Formula; Symmetry; System; Functional; Density of states within about 0.2 eV of the Fermi level [states/eV per atom]
Sn2SiGe2; R3m; at 6 GPa; PBEsol; 0.127